crystal; symmetry; functional; result
orthorhombic La2GeSe; Pmmn; r2SCAN+rVV10; "mean atoms-in-molecules (AIM) charge on La 1.59 e; mean atoms-in-molecules (AIM) charge on Ge -1.80 e; mean atoms-in-molecules (AIM) charge on Se -1.38 e"
rhombohedral NaLiSn2I6; R3; r2SCAN+rVV10; "mean atoms-in-molecules (AIM) charge on Na 0.86 e; mean atoms-in-molecules (AIM) charge on Li 0.91 e; mean atoms-in-molecules (AIM) charge on Sn 0.99 e; mean atoms-in-molecules (AIM) charge on I -0.63 e"